Simulation summary

Ca3(BO3)As (P63/mmc), at 300 K by DFT (r2SCAN) → frequency below which heat is carried in 100 nm grains (50%) 89 cm-1, frequency below which heat is carried in 100 nm grains (90%) 219 cm-1
orthorhombic BaNb2O6 (C2221), temp. 300 K by DFT (r2SCAN) → frequency below which heat is carried in 100 nm grains (50%) 57 cm-1, frequency below which heat is carried in 100 nm grains (90%) 339 cm-1
Cd2Sb2O7 (Fd-3m), at 600 K by DFT (r2SCAN) → frequency below which heat is carried in 100 nm grains (50%) 76 cm-1, frequency below which heat is carried in 100 nm grains (90%) 371 cm-1
La2PN (P2/c), at 300 K by DFT (r2SCAN) → frequency below which heat is carried in 100 nm grains (50%) 55 cm-1, frequency below which heat is carried in 100 nm grains (90%) 151 cm-1
PSSe3Y (P-1), temp. 300 K by r2SCAN+rVV10 → frequency below which heat is carried in 100 nm grains (50%) 34 cm-1, frequency below which heat is carried in 100 nm grains (90%) 161 cm-1
Nb2O6Sr (C2/m), temp. 600 K by DFT (r2SCAN) → frequency below which heat is carried in 100 nm grains (50%) 88 cm-1, frequency below which heat is carried in 100 nm grains (90%) 569 cm-1
Dy3GaO6 (Cmc21), at 300 K by DFT (r2SCAN) → frequency below which heat is carried in 100 nm grains (50%) 65 cm-1, frequency below which heat is carried in 100 nm grains (90%) 186 cm-1
HoO6SbSr2 (P21/c), temp. 300 K by DFT (r2SCAN) → frequency below which heat is carried in 100 nm grains (50%) 71 cm-1, frequency below which heat is carried in 100 nm grains (90%) 212 cm-1
Ba2CuF6 (Cmce), temp. 300 K by DFT (r2SCAN) → frequency below which heat is carried in 100 nm grains (50%) 54 cm-1, frequency below which heat is carried in 100 nm grains (90%) 260 cm-1
O6RuSbSn (P42nm), temp. 300 K by DFT (r2SCAN) → frequency below which heat is carried in 100 nm grains (50%) 118 cm-1, frequency below which heat is carried in 100 nm grains (90%) 249 cm-1
AgInGeS4 (I-4), at 300 K by r2SCAN+rVV10 → frequency below which heat is carried in 100 nm grains (50%) 35 cm-1, frequency below which heat is carried in 100 nm grains (90%) 81 cm-1
RbPdF3 (Pm-3m), at 300 K by DFT (r2SCAN) → frequency below which heat is carried in 100 nm grains (50%) 92 cm-1, frequency below which heat is carried in 100 nm grains (90%) 244 cm-1
S3VY (Pnma), temp. 300 K by DFT (r2SCAN) → frequency below which heat is carried in 100 nm grains (50%) 77 cm-1, frequency below which heat is carried in 100 nm grains (90%) 205 cm-1
Ba2FeO5Sc (P21/m), temp. 600 K by r2SCAN+U → frequency below which heat is carried in 100 nm grains (50%) 60 cm-1, frequency below which heat is carried in 100 nm grains (90%) 326 cm-1
Cs3F9Rh2 (P63/mmc), temp. 300 K by DFT (r2SCAN) → frequency below which heat is carried in 100 nm grains (50%) 25 cm-1, frequency below which heat is carried in 100 nm grains (90%) 88 cm-1
CuHO4P (R-3), temp. 300 K by DFT (r2SCAN) → frequency below which heat is carried in 100 nm grains (50%) 55 cm-1, frequency below which heat is carried in 100 nm grains (90%) 157 cm-1
KSi (P-43n), temp. 300 K by DFT (r2SCAN) → frequency below which heat is carried in 100 nm grains (50%) 29 cm-1, frequency below which heat is carried in 100 nm grains (90%) 65 cm-1
O7P2Te (P-1), temp. 300 K by r2SCAN+rVV10 → frequency below which heat is carried in 100 nm grains (50%) 64 cm-1, frequency below which heat is carried in 100 nm grains (90%) 279 cm-1
BeSe (P42/mnm), temp. 300 K by DFT (r2SCAN) → frequency below which heat is carried in 100 nm grains (50%) 113 cm-1, frequency below which heat is carried in 100 nm grains (90%) 175 cm-1
Ag2GaBO4 (I-4), at 300 K by DFT (r2SCAN) → frequency below which heat is carried in 100 nm grains (50%) 57 cm-1, frequency below which heat is carried in 100 nm grains (90%) 196 cm-1
GaAlAsP (R3m), at 600 K by DFT (r2SCAN) → frequency below which heat is carried in 100 nm grains (50%) 90 cm-1, frequency below which heat is carried in 100 nm grains (90%) 158 cm-1
O7Se2Tb2 (P42/ncm), temp. 600 K by DFT (r2SCAN) → frequency below which heat is carried in 100 nm grains (50%) 62 cm-1, frequency below which heat is carried in 100 nm grains (90%) 487 cm-1
huntite-type Al3B4GdO12, temp. 300 K by DFT (r2SCAN) → frequency below which heat is carried in 100 nm grains (50%) 137 cm-1, frequency below which heat is carried in 100 nm grains (90%) 316 cm-1
CaMn2P2 (P-3m1), temp. 300 K by DFT (r2SCAN) → frequency below which heat is carried in 100 nm grains (50%) 87 cm-1, frequency below which heat is carried in 100 nm grains (90%) 159 cm-1